Task: estimate the r²SCAN result for Ru at the coincidence boundary between Ir (111) and TiN (001) (substitutional on Ir (3.4 Å from the interface plane, one solute per 1.02 nm²), 16:11 commensurate cells, misorientation 4.3°, TiN strains 3.6% and 0.3%) (remark: not checked against measurements; an idealized interface, with no sites tried inside the TiN).
Answer: segregation energy ΔE_seg from a bulk Ir substitutional site (negative if bound) 0.02 eV